First-principles data

With mBEEF, we obtain for the (001) facet of Pt4BaB4 (space group I4/m) (film thickness 7.0 Å) (remark: doubtful: the cells may differ in a second way, such as a distortion that only some of them made, so their differences needn't come from the stated change) a mean density of states in a window of roughly ±0.2 eV centred on EF of 0.172 states/eV per atom. Calculations on the (100) facet of Sc5AsSe5 (space group C2/m) (film thickness 11.4 Å) with HSE12s (remark: doubtful: it includes the strain energy of another functional's geometry) yield a surface energy per unit area of 1.34 J/m2.